Computed values

* ordered Cs0.5Rb0.5BrF [Cmcm]: HSE06 average distance d_avg from Cs to the 5 nearest atoms 2.998 Å